First-principles data

The band of the O-C stretch of CH3 bonded to O (mixed with the Hf-O stretch of O bonded to C and Hf; the highest in wavenumber of 3 such; one mode per cell) at the reacting site before the step O-Hf(OMe)3* → O-HfH(OMe)2* + H2C=O (earlier: Hf(OMe)4 monomer binds at O-H and loses OMe as MeOH) on (101) surface of α-cristobalite SiO2 with 4.9 Q³ silanols/nm² (1.6 nm² cell) was studied in r2SCAN+rVV10 (remark: not checked against measurements), where its IR intensity per cell with the field normal to the surface equals 160 km/mol.